Simulation summary

At the DFT-r2SCAN level, Ru-99 Moessbauer spectrometry of tetragonal InRu<sub>3</sub>Y<sub>4</sub> (P4/mmm, tetragonal) shows an average Mössbauer isomer shift (IS) referenced to ruthenium metal of -0.17 mm/s.
At the r2SCAN+U level, tetragonal MnCuK<sub>2</sub>Cl<sub>6</sub> (I4/mmm, tetragonal) shows a saturation magnetization of 0.19 T.
At the DFT-r2SCAN level, trigonal CsLaS<sub>2</sub>O<sub>8</sub> (P-3, trigonal) shows an E<sub>hull</sub> of 55 meV/atom, a cohesive energy of 5.01 eV per atom and a ρ of 3.40 g/cm3. As measured, CsLaS2O8 (monoclinic, P21/c) has a density of 4.13 g/cm³ (calculated from X-ray cell).
At the r2SCAN+rVV10 level, RbLi2(NH2)3 (Cmcm) shows an avg. Bader charge (Rb) of 0.84 e, an avg. Bader charge (Li) of 0.88 e, an avg. Bader charge (N) of -1.42 e and an avg. Bader charge (H) of 0.28 e.
At the DFT-r2SCAN level, cubic MnSr<sub>2</sub>LiH<sub>6</sub> (Fm-3m, cubic) shows a shortest Mn–H bond length of 1.74 angstrom, a shortest Li–H bond length of 2.00 angstrom and a shortest Sr–H bond length of 2.65 angstrom.
At the r2SCAN+rVV10 level, orthorhombic Na<sub>2</sub>CsBSe<sub>3</sub> (Pmmn, orthorhombic) shows a VB1–VB2 splitting of 0.00 eV.
At the DFT-r2SCAN level, cubic Al<sub>7</sub>Mg (Fm-3m, cubic) shows an E<sub>form</sub> of 0.01 eV per atom.
At the DFT-r2SCAN level, trigonal Pt<sub>3</sub>PdTl<sub>2</sub>S<sub>6</sub> (P-3m1, trigonal) shows an E<sub>hull</sub> of 25 meV/atom, a cohesive energy of 4.09 eV per atom, a ρ of 8.20 g/cm3 and a DFT+SOC formation energy of -0.477 eV per atom.
According to DFT-r2SCAN, trigonal Ti<sub>2</sub>NiAg<sub>2</sub>Se<sub>6</sub> (P-31m, trigonal) has an E<sub>hull</sub> of 52 meV/atom, a cohesive energy of 3.93 eV per atom and a ρ of 6.08 g/cm3.
At the DFT-r2SCAN level, trigonal Sn<sub>2</sub>CaRa<sub>3</sub>O<sub>6</sub> (P-3m1, trigonal) shows a main component V<sub>zz</sub> of the EFG tensor at O of 4.82 ×10²¹ V/m², an EFG asymmetry (O) of 0.39, a magnitude of C<sub>Q</sub>(O) of 2.98 MHz and a frequency of the uppermost O NQR line of 0.871 MHz.
At the DFT-r2SCAN level, W2Ru3Ir3 (Pm) shows a stiffness coefficient c<sub>44</sub> of 197 GPa, a stiffness coefficient c<sub>55</sub> of 219 GPa, a stiffness coefficient c<sub>66</sub> of 196 GPa, a stiffness coefficient c<sub>15</sub> of 2.3 GPa, a stiffness coefficient c<sub>25</sub> of 3.2 GPa and a stiffness coefficient c<sub>35</sub> of -6.4 GPa.
At the DFT-r2SCAN level, orthorhombic Ag<sub>4</sub>La<sub>3</sub>Si<sub>4</sub> (Immm, orthorhombic) shows an absorption cross section per unit volume of a small sphere in water from 400 to 700 nm of 12 μm²/μm³ and an absorption cross section per unit volume of a small sphere in water from 700 to 1350 nm of 4.7 μm²/μm³.
According to DFT-r2SCAN, Am2Zr2O7 (Fd-3m) has an avg. Bader charge (Am) of 2.11 e, an avg. Bader charge (Zr) of 2.68 e and an avg. Bader charge (O) of -1.37 e.
According to DFT-r2SCAN, tetragonal In<sub>3</sub>AgHf<sub>2</sub> (P4/mmm, tetragonal) has a density of states at the Fermi energy including spin-orbit interaction of 0.48 per eV per atom.
At the DFT-r2SCAN level, monoclinic IrSc<sub>2</sub>Ge<sub>3</sub> (Cm, monoclinic) shows an absorption cross section per unit volume of a small sphere in water from 400 to 700 nm of 12 μm²/μm³ and an absorption cross section per unit volume of a small sphere in water from 700 to 1350 nm of 4.4 μm²/μm³.
At the DFT-r2SCAN level, rhombohedral ZnPt<sub>3</sub>Ca<sub>2</sub> (R-3m, rhombohedral) shows a mean atomic volume of 18.4 Å³/atom.
At the r2SCAN+rVV10 level, monoclinic C<sub>15</sub>H<sub>13</sub>N<sub>3</sub> (P2<sub>1</sub>, monoclinic) shows a hole effective mass along a of 6.8 m₀ and a b-axis hole effective mass of 11 m₀.
According to DFT-r2SCAN, TlAg2AsS4 (I222) has an E<sub>form</sub> of -0.23 eV per atom.
At the DFT-r2SCAN level, BaMgSiS4 (P21/m) shows a mean atomic volume of 23.8 Å³/atom.
According to DFT-r2SCAN, Sc6Ge2AsS3 (C2/m) has a shortest Sc–Ge bond length of 2.66 angstrom, a shortest Sc–S bond length of 2.68 angstrom and a shortest Sc–As bond length of 2.69 angstrom.
At the DFT-r2SCAN level, monoclinic Zn<sub>4</sub>Rh<sub>2</sub>La<sub>3</sub> (C2/m, monoclinic) shows a bare Drude plasma energy of 3.67 eV, a minimum unscreened plasma energy over polarizations of 3.08 eV, a lowest plasmon energy of 11.77 eV, a plasmonic figure of merit −ε′/ε″ at 633 nm of 0.28, a solar energy absorption of an opaque layer of 37 % and a luminous transmittance of a 10 nm thick film of 28 %.
According to DFT-r2SCAN, MnRh2Zn (P4/mmm) has a magnetic moment of 0.00 μB/atom.
At the DFT-r2SCAN level, tetragonal RhCoSrGe<sub>2</sub> (I-4m2, tetragonal) shows a main component V<sub>zz</sub> of the EFG tensor at Sr of -4.45 ×10²¹ V/m², an EFG asymmetry (Sr) of 0.01, a magnitude of C<sub>Q</sub>(Sr) of 32.8 MHz, a frequency of the uppermost Sr NQR line of 5.47 MHz, a main component V<sub>zz</sub> of the EFG tensor at Co of -2.93 ×10²¹ V/m² and an EFG asymmetry (Co) of 0.11.
At the r2SCAN+rVV10 level, triclinic C<sub>11</sub>H<sub>16</sub>O<sub>5</sub> (P-1, triclinic) shows a mean atoms-in-molecules (AIM) basin volume for C of 7.3 Å³, a mean atoms-in-molecules (AIM) basin volume for H of 6.4 Å³ and a mean atoms-in-molecules (AIM) basin volume for O of 14.7 Å³.